Simulation summary

Within rev-vdW-DF2, a sheet of Ge4S2SeTe in Pm (2 layers) (remark: doubtful) is found to have an E_vac − E_VBM of 4.24 eV. Within HSE06@PBE, lutetium niobate in P21 is found to have a theoretical min. direct gap of 5.053 eV. a (100)-oriented TiHfN surface in Pmn21 (4.7 Å film) was studied in GGA-PBE, where its specific surface energy equals 2.34 J m-2. A neutral vacancy on the Al sublattice (site 1 of 2) in Al2LiNaSe4 in C2221 (32-atom cell, from the pure elements) was studied in r²SCAN+D3(BJ), where its ΔEf equals 5.12 eV. Within GGA-PBEsol, Au2CaBaSi2 in Pmm2 is found to have a cell parameter a of 4.249 Å, a b lattice parameter of 4.594 Å and a cell length c of 7.422 Å. A neutral P vacancy (next to 3 Ag and 6 Ca) in Ca3Ag3AsP2 in P3 (27-atom cell) was studied in r²SCAN (remark: doubtful: the moment doesn't fit the electron count, so bands are partly filled on this k-mesh), where its total magnetization of the cell equals 0.555 μB and its maximum local spin moment equals 0.028 μB. A Sb-for-S substitution in WNbS2Se2 in P-6m2 (25% Sb) was studied in GGA-PBE, where its electronic density of states near the Fermi level (within about 0.4 eV) equals 0.381 states/eV per atom. Within PET-OMAD-S+D3(BJ) (machine-learned potential), a neutral S antisite on the W site (site 2 of 4) in W4SSe7 in P3m1 (36-atom cell, from the pure elements) is found to have a ΔEf of 4.33 eV.